Q: What does r2SCAN give for In_Al in monoclinic YAl3N4 (space group No. 8) (an ordered alloy, on the 2a site with 4 N neighbours at a mean 1.96 Å) (remark: this charge state isn't settled)?
A: The distance from the In atom to its nearest neighbour, N (charge +1) is 2.13 Å and the displacement of the In atom from the lattice site (charge +1) is 0.07 Å.